DFT results

formula	space group	case	theory	remark	result
Sb	Pm-3m, no. 221	-	SCAN	-	mean magnitude of the group velocity on the Fermi surface 16.67 10⁵ m/s
rock salt AgF	-	-1% biaxial strain in the (110) plane	AM05	-	mean magnitude of the group velocity on the Fermi surface 2.129 10⁵ m/s; E_strain -0.318 meV per atom; mean biaxial stress (tension positive) 0.221 GPa
BiIn	R-3m, no. 166	-	DFT-LDA	doubtful	mean magnitude of the group velocity on the Fermi surface 11.91 10⁵ m/s
RuCoPdNi	Pmmm	-	DFT (PBE)	-	mean magnitude of the group velocity on the Fermi surface 2.623 10⁵ m/s; spin polarisation in the vicinity of the Fermi level -18.25 %; maximum local spin moment 1.807 μB
SnAuZnLi	F-43m, no. 216	-	DFT (PBEsol)	doubtful	mean magnitude of the group velocity on the Fermi surface 10.55 10⁵ m/s
Pb2CGe	R3m	+5.4% shear strain between [0001] and [1-100]	DFT-LDA	doubtful	mean magnitude of the group velocity on the Fermi surface 7.776 10⁵ m/s
1T-VTe2	-	on the lattice of PtTe2	DFT (PBEsol)	doubtful	mean magnitude of the group velocity on the Fermi surface 2.664 10⁵ m/s
CdAgCu2	P4/mmm	-	revPBE	doubtful	mean magnitude of the group velocity on the Fermi surface 11.30 10⁵ m/s
In3Sn	Cmmm	+1.5% biaxial strain in the (010) plane	DFT-LDA	doubtful	mean magnitude of the group velocity on the Fermi surface 10.12 10⁵ m/s
hcp Sn	-	-	optB88-vdW	doubtful	mean magnitude of the group velocity on the Fermi surface 11.59 10⁵ m/s
GePb3	P-4m2, no. 115	at 1 GPa	DFT (PBEsol)	doubtful	mean magnitude of the group velocity on the Fermi surface 6.116 10⁵ m/s
MgGeN2	P-6m2, no. 187	-	rev-vdW-DF2	doubtful	mean magnitude of the group velocity on the Fermi surface 1.790 10⁵ m/s
BiLi	P4/mmm, no. 123	at 1 GPa	DFT (PBE)	-	mean magnitude of the group velocity on the Fermi surface 14.07 10⁵ m/s
TiHfGe2	Amm2, no. 38	+2% biaxial strain in the (001) plane	DFT (PBE)	doubtful	mean magnitude of the group velocity on the Fermi surface 3.571 10⁵ m/s
Al	Fm-3m	-	PBE+D3	doubtful	mean magnitude of the group velocity on the Fermi surface 14.48 10⁵ m/s
SnNb3	Pm-3m, no. 221	-1.5% biaxial strain in the (111) plane, other dimensions held	r2SCAN meta-GGA	doubtful	mean magnitude of the group velocity on the Fermi surface 3.138 10⁵ m/s
YSn3	Fm-3m	on the lattice of YCd3	DFT (PBEsol)	doubtful	mean magnitude of the group velocity on the Fermi surface 6.244 10⁵ m/s
HfN	P63/mmc, no. 194	+1.2% uniaxial strain along [0001]	PW91	doubtful	mean magnitude of the group velocity on the Fermi surface 5.042 10⁵ m/s
InGaNAs	R3m	-	optB88-vdW	doubtful	mean magnitude of the group velocity on the Fermi surface 3.650 10⁵ m/s
MnFeNi2	I-4m2	+3.6% biaxial strain in the (001) plane, other dimensions held	DFT (PBE)	not the ground state	mean magnitude of the group velocity on the Fermi surface 2.918 10⁵ m/s; maximum local spin moment 3.177 μB
WTiN2	P-3m1, no. 164	at 15 GPa	DFT (PBE)	doubtful	mean magnitude of the group velocity on the Fermi surface 4.154 10⁵ m/s
simple cubic Bi	-	-	DFT (PBEsol)	doubtful	mean magnitude of the group velocity on the Fermi surface 16.93 10⁵ m/s
MoHfN2	P-3m1, no. 164	+0.75% uniaxial strain along [1-100]	optB88-vdW	doubtful	mean magnitude of the group velocity on the Fermi surface 3.426 10⁵ m/s
GdLuTe2	R-3m, no. 166	-	LDA (VWN)	-	mean magnitude of the group velocity on the Fermi surface 2.782 10⁵ m/s; maximum local spin moment 6.795 μB
Zn2CdNi	P4/mmm, no. 123	-	DFT-LDA	doubtful	mean magnitude of the group velocity on the Fermi surface 6.907 10⁵ m/s
CoPtOSe	R3m, no. 160	+0.75% uniaxial strain along [1-100]	optB88-vdW	-	mean magnitude of the group velocity on the Fermi surface 3.223 10⁵ m/s; E_strain 0.216 meV per atom; tension-positive uniaxial stress 0.828 GPa
L11 PtCu	R-3m	-0.5% biaxial strain in the (0001) plane	DFT-LDA	-	mean magnitude of the group velocity on the Fermi surface 7.842 10⁵ m/s; E_strain 1.154 meV per atom; mean biaxial stress (tension positive) -2.340 GPa
bcc Au	-	-	DFT (PBEsol)	-	mean magnitude of the group velocity on the Fermi surface 13.94 10⁵ m/s; C11 162.6 GPa; C12 173.1 GPa; C44 71.57 GPa
Ag3Pd	Cmmm, no. 65	-	DFT (PBE)	doubtful	mean magnitude of the group velocity on the Fermi surface 8.754 10⁵ m/s
Tl2SbBi	P4/mmm, no. 123	on the lattice of In2SbBi	PBE+D3(BJ)	doubtful	mean magnitude of the group velocity on the Fermi surface 5.605 10⁵ m/s
TaTi	Pmmn, no. 59	-	DFT (PBEsol)	doubtful	mean magnitude of the group velocity on the Fermi surface 2.967 10⁵ m/s
Ga2NSb	P-4m2, no. 115	-	r2SCAN meta-GGA	-	mean magnitude of the group velocity on the Fermi surface 6.189 10⁵ m/s